| Compound | Space group | Case | lab value | Theory | Remark | Work function [eV] |
|---|---|---|---|---|---|---|
| cubic niobium nickel silicide (NbNiSi) | F-43m | (110)-oriented surface, 6.0 Å slab | - | GGA-PBE | - | 4.50 |
| orthorhombic vanadium chromium arsenide (VCrAs2) | Pmc2_1 | (010)-oriented surface, 6.2 Å slab | - | DFT-LDA | - | 3.58 |
| rhombohedral manganese nickel telluride (MnNiTe2) | R3m | nanosheet, N = 2 layers | - | rev-vdW-DF2 | doubtful | 4.51 |
| monoclinic gallium aluminum antimonide (GaAlSb2) | Cm | (010)-oriented surface, 8.4 Å slab | - | DFT-LDA | - | 4.66 |
| tetragonal copper thallium selenide (Cu2TlSe2) | I4/mmm | (101)-oriented surface, 11.0 Å slab | - | GGA-PBE | - | 5.21 |
| monoclinic Ta-W-Mo compound Ta2W2Mo3 | C2/m | (110)-oriented surface, 13.1 Å slab | - | DFT-LDA | - | 4.73 |
| tetragonal nickel thallium selenide (Ni2TlSe2) | I4/mmm | (101)-oriented surface, 11.0 Å slab | - | GGA-PBEsol | - | 4.86 |
| TaC | F-43m | (110) surface, 3.4 Å film | TaC (Fm-3m): work function = 3.93 eV (298 K) | revPBE | - | 4.27 |
| orthorhombic Ti-W compound TiW | Cmmm | (010)-oriented surface, 6.8 Å slab | - | GGA-PBE | - | 4.21 |
| TaWS4 | Pm | sheet, 1 layer | - | DFT-LDA | - | 6.13 |
| monoclinic HfZrSe2Te2 | C2/m | nanosheet, thickness 1 layer | - | r²SCAN+rVV10 | - | 5.06 |
| MoPt2-type VPt2 | Immm | (001)-oriented surface, 16.9 Å slab | - | r²SCAN+rVV10 | - | 5.34 |
| monoclinic Ni-Ga compound Ni3Ga4 | C2/m | (001)-oriented surface, 9.3 Å slab | - | GGA-PBE | - | 4.37 |
| cubic Pd-Al compound PdAl2 | Fm-3m | (111)-oriented surface, 17.2 Å slab | - | GGA-PBEsol | - | 4.15 |
| monoclinic BiTaS2Se2 | Cm | nanosheet, thickness 1 layer | - | DFT-LDA | - | 5.76 |
| TiTa2Nb2N5 | C2/m | (100) surface, 10.4 Å film | - | GGA-PBE | - | 3.38 |
| B2 CoFe | Pm-3m | (110)-oriented surface, 9.9 Å slab | - | GGA-PBEsol | - | 5.02 |
| TaW | Cmmm | (010) surface, 4.6 Å film | - | GGA-PBE | - | 4.70 |
| tetragonal copper tin oxide (CuSnO2) | P4mm | nanosheet, N = 3 layers | - | PBE+D3(BJ) | doubtful | 5.13 |
| Pt3Se4Te2 | P3m1 | sheet, 2 layers | - | PBE+D3(BJ) | doubtful | 4.78 |
| Ca2SnGe | Amm2 | (010) surface, 4.7 Å film | - | GGA-PBE | - | 2.93 |
| tetragonal zirconium silicide (Zr2Si) | I4/mcm | (101)-oriented surface, 4.1 Å slab | - | GGA-PBEsol | - | 3.51 |
| TiAlO3 | R3c | (11-20) surface, 4.9 Å film | - | DFT-LDA | - | 3.85 |
| rhombohedral hafnium zirconium carbide (HfZrC2) | R-3m | (10-10)-oriented surface, 4.7 Å slab | - | GGA-PBEsol | - | 3.90 |